Simulation summary

ZrSi2O6 [C222] was studied in AM05, where its electron effective mass m* equals 0.67 m0.
ordered In₀.₅Al₀.₅N [P3m1, trigonal] ((0001)-plane biaxial strain: +1.5%) was studied in DFT (PBEsol), where its electron effective mass m* equals 0.14 m0.
Cu2InAlO4 [C2/m] was studied in DFT (PBEsol), where its electron effective mass m* equals 0.53 m0.
manganese(II) oxide [R3̄m, rhombohedral] was studied in DFT (PBEsol), where its electron effective mass m* equals 0.32 m0.
Within rSCAN, LaScO3 [P3m1] is found to have an electron effective mass m* of 1.03 m0.
Ge3 N8 Si2 Sn1 [Pm, monoclinic] was studied in DFT (PBEsol), where its electron effective mass m* equals 0.31 m0.
Within DFT (PBE), B2 N1 P1 [P6̄m2, hexagonal] is found to have an electron effective mass m* of 0.28 m0.
Within r2SCAN meta-GGA, Al3 As1 P2 [Pmm2, orthorhombic] (+3.6% [001]/[100] shear strain) is found to have an electron effective mass m* of 0.31 m0.
hafnium germanate [P4̄2₁m, tetragonal] was studied in DFT (PBEsol), where its electron effective mass m* equals 0.41 m0.
Within DFT (PBE), low quartz (silica) ((0001)-plane biaxial strain: +0.5%) (remark: doubtful: the differences between the cells may be largely numerical noise or rounding) is found to have an electron effective mass m* of 0.54 m0. In experiments on SiO2 (amorphous), the electron mass is 0.5 m_e (film, tunnelling effective mass, thermally grown thin oxide, Fowler-Nordheim tunnelling).
Within r2SCAN meta-GGA, La1 O6 Sb1 Sc2 [R32, rhombohedral] (pressurized to 12 GPa) is found to have an electron effective mass m* of 0.41 m0.
Within DFT (PBEsol), Ge1 O8 Si1 Zn4 [I4̄, tetragonal] is found to have an electron effective mass m* of 0.29 m0.
Within r2SCAN meta-GGA, Ba1 Hf1 O6 Sr1 Zr1 [Pmmm, orthorhombic] (under uniaxial strain of +0.5% in the [001] direction) is found to have an electron effective mass m* of 0.51 m0.
Within DFT (PBEsol), ordered Ge₂.₅Sn₀.₅N₄ [I4̄, tetragonal] is found to have an electron effective mass m* of 0.15 m0.
Within DFT (PBE), Li2 Nb1 O6 Ta1 [C2, monoclinic] (under uniaxial strain of +1.5% in the [010] direction) (remark: doubtful) is found to have an electron effective mass m* of 3.62 m0.
CsBaI3 [Pnma] (-2.25% uniaxial strain along [001], other dimensions held) was studied in r2SCAN meta-GGA, where its electron effective mass m* equals 0.96 m0.
O8 Si1 W1 Y2 [I4̄, tetragonal] (under uniaxial strain of +0.5% in the [001] direction) was studied in DFT (PBEsol), where its electron effective mass m* equals 2.05 m0.
Al2 Lu1 O6 Y1 [P4/mmm, tetragonal] was studied in r2SCAN meta-GGA, where its electron effective mass m* equals 0.48 m0.
Within PBE+D3, theta-alumina ((001)-plane biaxial strain: -2%) is found to have an electron effective mass m* of 0.39 m0.
scheelite strontium tungstate [I4₁/a, tetragonal] (pressurized to 10 GPa) was studied in rev-vdW-DF2 (remark: doubtful), where its electron effective mass m* equals 3.46 m0.
Within DFT (PBE), Mg2TiGeO6 [R3] (-3% biaxial strain in the (0001) plane) (remark: doubtful: the differences between the cells may be largely numerical noise or rounding) is found to have an electron effective mass m* of 1.61 m0.
Ge1 S2 Sb2 Te2 [R3m, rhombohedral] ((0001)-plane biaxial strain: +2%) was studied in rVV10, where its electron effective mass m* equals 0.79 m0.
Within DFT (PBE), Ga5InN6 [P3m1] is found to have an electron effective mass m* of 0.12 m0.
Lu1 O9 Ta3 [P2₁/m, monoclinic] was studied in DFT (PBEsol), where its electron effective mass m* equals 0.99 m0.